Computed values

We ran r²SCAN on Pb3Sn3Se2Te4 (space group C2/m) and found that its lowest Γ-point phonon frequency excluding acoustic modes (imaginary reported as negative) is -35.82 cm⁻¹.
When vacancy-ordered double perovskite Cs2PtBr6 (space group Fm-3m) is calculated with DFT-LDA, the mean atomic volume is 30.4 Å³ per atom.
We ran GGA-PBEsol on Ba2HgS2Br2 (space group C2/m) and found that its mean atomic volume is 36.3 Å³ per atom.
When AlSCl (space group P21/m) is calculated with DD-RSH-CAM, the computed bandgap energy is 6.70 eV.
We ran SG4 on Sc3B4 (space group Immm) and found that its density of states within about 0.2 eV of the Fermi energy is 0.562 states/eV per atom.
When Cd3Al3Sb3S2O (space group Cm) is calculated with GGA-PBEsol, the heat of formation is -0.50 eV/atom.
We ran DFT-LDA on ScCu3Al2O6 (space group P-3m1) and found that its effective mass of electrons is 0.62 mₑ.
When ScNi2Zn (space group Immm) is calculated with PBEsol+DMFT, the computed bandgap energy is 0.00 eV.
When Pt7Cu (space group Fm-3m) is calculated with N12, the computed bandgap energy is 0.00 eV.
When RhAg4 (space group I4/m) is calculated with GGA-PBEsol, the heat of formation is 0.16 eV/atom.
We ran HSE03 on Ba2VO4 (space group I4/mmm) and found that its largest local spin magnetic moment μ_spin is 0.843 μ_B.
When NaLi3Sr2Se4 (space group Cm) is calculated with GGA-PBEsol, the B0 is 37 GPa.
When K2Sn2TeSe5 (space group P1) is calculated with mBJ, the harmonic average of the effective mass of holes over crystal directions is 1.967 mₑ.
We ran GGA-PBEsol on YAgSe2 (space group P-3m1) (remark: doubtful) and found that its εs is 24.0.
When ZrTeS4 (space group C2/m) is calculated with rev-vdW-DF2 (remark: without LO-TO splitting), the highest optical phonon frequency at Γ is 310 cm⁻¹.
When Zn2Ge3O8 (space group C2/m) is calculated with MACE-MPA-0+D3(BJ) (machine-learned potential), the heat of formation is -1.78 eV/atom.
We ran r²SCAN on zircon (ZrSiO4) and found that its isotropic average of the lattice thermal conductivity tensor at 300 K is 22.48 W/mK, its κph(300 K) perpendicular to the c axis is 21.33 W/mK, its κL along the c axis at 300 K is 24.75 W/mK and its direction-averaged lattice contribution to the thermal conductivity at 300 K with every element isotopically pure is 22.94 W/mK. Experimentally, it has a thermal conductivity of 5.02 W/(m K) (zircon, ceramic, 298 K), a thermal conductivity of 0.0401 W/(cm K), or 4.01 W/(m K) (zircon, single crystal, in the basal plane, 318.7 K, natural crystal with some impurity) and a thermal conductivity of 4.8 W/(m K) (zircon, along c, 298 K).
When Ag2HgGeSe2Te2 (space group Fmm2) is calculated with PET-OMAD-S (machine-learned potential), the mean atomic volume is 28.6 Å³ per atom.
When LiNbO3-type ZnTiO3 (space group R3c) (-1.5% biaxial strain in the (0001) plane) is calculated with rev-vdW-DF2, the computed bandgap energy is 2.85 eV. As measured, unstrained ZnTiO3 (R-3) has a band gap of 3.1 eV.
We ran GGA-PBEsol on Li2TlNO4 (space group I-42m) and found that its εs is 16.4.
When Ni5Cu (space group P4/mmm) is calculated with optB88-vdW, the heat of formation is 0.01 eV/atom.
We ran MS-B86bl on YNi2GeAs (space group Fmm2) and found that its mean atomic volume is 15.8 Å³ per atom.
When CuInSiSe4 (space group I-4) is calculated with GGA-PBEsol, the B0 is 38 GPa.
When SrCaNCl (space group P-3m1) is calculated with GGA-PBEsol, the mean atomic volume is 20.4 Å³ per atom.